Calculated properties

1. full-Heusler AlFe2V, -1.5% strain applied along the [001] axis: r2SCAN (remark: doubtful: the gap is so narrow that the bands may be crossed or inverted) computed band-gap energy 0.14 eV